Calculated properties

a shorted capacitor of polar (Pca21) Hf0.5Zr0.5O2 (001) between RuAl(110) electrodes (8 cation planes thick, ordered alloy, CsCl-type RuAl strained to fit the film, abrupt single-domain model, polarization counted from cubic fluorite, with 1/2 N added for each outermost cation at its top interface, polarized toward the top interface, at the interface that the polarization points toward) was studied in r2SCAN+rVV10 (remark: not checked against measurements), where its areal density of contacts from the film's N to the electrode's Ru equals 7.6 per nm², its shortest length of contacts from the film's N to the electrode's Ru equals 2.08 Å, its mean length of contacts from the film's N to the electrode's Ru equals 2.13 Å, its areal density of contacts from the film's O to the electrode's Ru equals 5.0 per nm², its shortest length of contacts from the film's O to the electrode's Ru equals 2.14 Å and its mean length of contacts from the film's O to the electrode's Ru equals 2.22 Å.
A Zn atom (with a share of the trapped electrons; neighbours O at 1.99, 2.00 and 2.02 Å; nearest metal Zn at 2.48 Å; 1.78 Å from the defect) at an O vacancy (charge 0; the missing O was bonded to 4 Zn; nearest metals Zn at 1.6 Å, Zn at 1.7 Å, Zn at 1.8 Å, Zn at 2.4 Å and Zn at 3.4 Å) in a-In-Zn-O (cation ratio In:Zn = 1:2) was studied in HSE06 ΔSCF on r2SCAN geometries (remark: not checked against measurements; a learned potential made the glass), where its core-level Zn 2p binding-energy shift (relative to its element's mean in the defect-free film) equals -0.12 eV.
Within r2SCAN ΔSCF on r2SCAN+rVV10 geometries, a C atom (in C4H12NSi; bonded to 3 H and C; one of 2 alike) of the adsorbed product of the step N-H* + SiH2(NEt2)2 → N-SiH2(NEt2)* + HNEt2 on fully NH-covered TiN(111), with NH on the N sites that continue the bulk lattice (coverage 1.08 per nm²) (remark: not checked against measurements; an idealized termination; the product may have lower forms) is found to have an initial-state part of the C 1s shift (relative to C bonded to 3 H and C in gaseous SiH2(NEt2)2, after adding the adsorbate-free surface's work function) of -0.30 eV.
The band of the O-H stretch of hydrogen-bonded OH bonded to two Al (mixed with the O-H stretch of weakly hydrogen-bonded OH bonded to two Al; one mode per cell) at the reacting site after the step O-H* + SiH2Cl2 → O-SiH2Cl* + HCl on hydroxylated α-Al2O3(0001), with 15.3 bridging OH per nm² (1.4 nm² cell) was studied in DFT-PBEsol (remark: not checked against measurements; the product may have lower forms), where its infrared intensity (per cell, field normal to the surface) equals 45 km/mol.
A pair made of a H interstitial and F incorporated on the O sublattice in HfO4Zr (Pc, #7) (on the O site with 1 Hf + 2 Zr neighbours at a mean 2.11 Å, net spin 0 μB at charge +2 and 1 μB at charge +1) was studied in HSE06 + one-dimensional multiphonon theory (remark: one charge is never the lowest (negative U); the pair isn't bound at some charges; from an extrapolated curve; near or past the s-wave limit, so it only shows fast capture; such values missed their lab check badly, and real capture can be far faster), where its direct multiphonon capture cross-section at 300 K (electron capture at charge +2) equals 3e-13 cm², its direct multiphonon capture cross-section at 150 K (electron capture at charge +2) equals 5.6e-13 cm², its direct multiphonon capture cross-section at 450 K (electron capture at charge +2) equals 2.1e-13 cm², its direct multiphonon capture coefficient at 300 K (electron capture at charge +2) equals 2.6e-06 cm³/s and its activation energy of the capture cross-section near 300 K (electron capture at charge +2) equals -0.02 eV.
A pair made of Cd incorporated on the In sublattice and Cd incorporated on the In sublattice in zinc-blende InP (F-43m, #216) (charge -1, spin 1/2, about C2v symmetry, nucleus: In with 4 P at 2.55 to 2.56 Å, 10.54 Å from the atom with the most spin, mean of 2 alike) was studied in DFT-HSE06 (remark: probably depends on the cell's size; rough, as it's sensitive to the k-mesh; the isotropic part lacks core polarization), where its isotropic ¹¹⁵In hyperfine coupling a equals -20.3 MHz and its axial ¹¹⁵In hyperfine coupling b (A∥ = a + 2b) equals 2.05 MHz.
Within HSE06 on r2SCAN geometries, an O atom (bonded to 2 In and 3 Zn at 2.05 to 2.44 Å) in a-In-Zn-O (cation ratio In:Zn = 1:5) (defect-free, quenched sample 5) (remark: such values missed their lab check; a learned potential made the glass) is found to have a quadrupole coupling C_Q of ¹⁷O of -1.42 MHz.
Rh on Hf's site in monoclinic HfO2 (P21/c) (charge +1, spin 1, about C1 symmetry, nucleus: Hf with 7 O at 2.02 to 2.30 Å, 3.45 Å from the atom with the most spin) was studied in PBEsol on HSE06 geometries, where its net spin on the atom (in its Voronoi cell) equals 0.002 electrons.
The reaction Al-O + HBr → Al-Br + H-O of one molecule with one Al-O bond in amorphous Al2SiO5 (at one 1.81 Å bond picked as typical, with the attacked Al bonded to 4 O, and the leaving O to 3 Al at angles of 110° and 115° to the bond, before the molecule comes) was studied in r2SCAN+rVV10 (remark: a learned potential made the glass), where its Bader charge of the attacked Al equals 2.49 e and its Bader charge of the leaving O equals -1.66 e.
Within LAK on r2SCAN geometries, heavily carbon-doped BAs (F-43m, 1.1×10²¹ dopant atoms/cm³ on 3.12% of the arsenic sites) (periodic array of neutral dopants, at the undoped r2SCAN lattice, no spin-orbit coupling) (remark: the same calculation in HSE06 missed its lab check) is found to have a calculated change in the band gap (undoped host with as many holes in jellium) of 0.018 eV, an optical effective mass (undoped host with as many holes in jellium) of 0.358 m_e and a unscreened plasma energy (undoped host with as many holes in jellium) of 2.10 eV.
O2 adsorbed on the clean IrO2(110) surface (coverage 0.83 per nm², intact) was studied in RPBE (remark: the same calculation in r2SCAN+rVV10 missed its lab check; the thin slab distorts), where its adsorption energy (negative if bound) equals -1.23 eV.
A C atom (bonded to 3 H and C; one of 2 alike) of intact adsorbed iPrOH on pristine (0001) facet of hexagonal-phase La2O3 (coverage 0.83 per nm²) was studied in HSE06 ΔSCF on r2SCAN+rVV10 geometries (remark: its lab check passed, but had no case like this; a little less sure, as it converged slowly), where its core-level C 1s binding energy (from the vacuum level of the adsorbate-free surface, calibrated to one measured line) equals 289.62 eV.
Within r2SCAN+rVV10//rev-vdW-DF2, MoF5 adsorbed on Si-terminated tetragonal MoSi2(112) precovered with 6.5 CH3 per nm² (1.24 nm² cell) (remark: the same calculation in rev-vdW-DF2 missed its lab check on clean surfaces; the surface itself rearranges; the layer rearranges into a higher form than its reference, and a lower one may exist; the layer has a lower arrangement that the search missed; may include a further rebuilding of the surface) is found to have an adsorption energy (negative if bound) of -1.80 eV and a change in adsorption energy from the clean surface (positive if weaker) of 1.61 eV.
A Ga atom (bonded to 5 O at 1.85 to 2.12 Å) in amorphous oxide with a metal composition of In:Ga:Zn = 2:3:1 (defect-free, quenched sample 8) was studied in DFT-r2SCAN (remark: such values missed their lab check; a learned potential made the glass), where its quadrupole coupling C_Q of ⁷¹Ga equals -14.8 MHz and its field-gradient asymmetry η equals 0.59.
Within ωB97M-V//ωB97X-D3(BJ), gaseous TaCl3(OiPr)2 (name: trichlorodiisopropoxotantalum) (remark: not checked against measurements) is found to have a vertical ionization energy of 10.39 eV, an adiabatic ionization energy of 9.18 eV, a vertical electron affinity of 1.20 eV, an adiabatic electron affinity of 1.66 eV and an anion vertical detachment energy of 2.11 eV.
the reaction 1/2 [NiCl2]2(g) → Ni(s) + Cl2(g) was studied in r2SCAN+rVV10//rev-vdW-DF2 (remark: this method missed its lab check, putting depositions too far uphill), where its electronic reaction energy equals 1.40 eV, its reaction free energy with each gas at 1 bar (200 °C) equals 1.28 eV, its reaction free energy with each gas at 1 bar (300 °C) equals 1.25 eV and its reaction free energy with each gas at 1 bar (400 °C) equals 1.23 eV.
Within HSE06-D3(BJ)//r2SCAN+rVV10, the ligand transfer F* + AlCl(CH3)2 → CH3* + AlFCl(CH3), which hands CH3 to a top In atom (originally bonded to 3 O and 3 F; already with 1 CH3 in place of as many F) on fluorinated bixbyite In2O3(111), with 3.4 F per nm² (1.78 nm² cell) (remark: not checked against measurements; the reagent may bind far more strongly at the surface's O) is found to have an adsorption energy before reaction (negative if bound) of -2.48 eV.
Within DFT-r2SCAN, oxygen vacancy near the Al2SiO5/GaN(0001) interface (0.8 Å into the amorphous Al2SiO5 from interface 1, the Ga face, (0001), of GaN against Al2SiO5) (remark: one site in one model; a lower structure may be missing; the same calculation in HSE06 missed its lab check) is found to have a transition level above valence band of GaN (+2/+1) of 1.81 eV.
Within RPBE on r2SCAN geometries, Ca on Cu's site in CuAl2 (I4/mcm) (remark: not checked against measurements) is found to have a solution energy (against bulk Ca and bulk Cu) of 2.76 eV.
Within r2SCAN+rVV10, the ligand transfer F* + SnCl4 → Cl* + SnFCl3, which hands Cl to a top Si atom (originally bonded to 3 O and 1 F) on SiO2(101) (α-cristobalite) with 4.9 F nm⁻² (1.63 nm² cell) (remark: not checked against measurements) is found to have an adsorption energy before reaction (negative if bound) of -0.39 eV, a reaction energy (from the separated reactants to the separated products) of 0.86 eV, a reaction energy (from the separated reactants to the adsorbed products, before desorption) of 0.39 eV and a desorption energy of the gaseous product of 0.47 eV.
the gas-phase reaction NiCl2 + HBr → NiBrCl + HCl was studied in transition-state theory with Eckart tunneling on CCSD(T)//ωB97X-D3(BJ) (remark: the same calculation in ωB97M-V missed its lab check on rates; a large T1 diagnostic; overstated, as the saddle lies below the reactants; its basis overbinds saddles with such heavy atoms, so the barrier is probably too low), where its log10 of the rate constant in cm³ molecule⁻¹ s⁻¹ (100 °C, high-pressure limit) equals -10.2, its log10 of the rate constant in cm³ molecule⁻¹ s⁻¹ (200 °C, high-pressure limit) equals -10.5, its log10 of the rate constant in cm³ molecule⁻¹ s⁻¹ (300 °C, high-pressure limit) equals -10.6 and its log10 of the rate constant in cm³ molecule⁻¹ s⁻¹ (400 °C, high-pressure limit) equals -10.7.
O incorporated on the Te sublattice in rhombohedral Bi2Te3 (on the 6c site with 3 Bi + 2 Te neighbours at a mean 3.36 Å) was studied in r2SCAN+rVV10, where its Bader charge of the O atom (defect charge 0) equals -1.17 e.
A surface Al atom (bonded to 8 Al, and to N of the adsorbate; 0.1 Å above the adsorbate-free surface's top heavy atom; one of 2 alike) beside intact adsorbed N2O on pristine aluminum (111) substrate (coverage 0.91 per nm²) was studied in PBEsol ΔSCF on r2SCAN+rVV10 geometries (remark: its lab check passed, but had no case like this; at best metastable, as a reacted form is lower), where its core-level Al 2p3/2 binding energy (from the Fermi level, calibrated to one measured line) equals 73.00 eV and its core-level Al 2p3/2 binding-energy shift (relative to the substrate's own line) equals 0.35 eV.
Within HSE06 on r2SCAN geometries, a Ga atom (bonded to 4 O at 1.83 to 1.87 Å) (the lower in coupling of 2 such) in amorphous oxide with a metal composition of In:Ga:Zn = 1:3:6 (defect-free, quenched sample 7) (remark: such values missed their lab check; a learned potential made the glass) is found to have a quadrupole coupling C_Q of ⁷¹Ga of -7.5 MHz.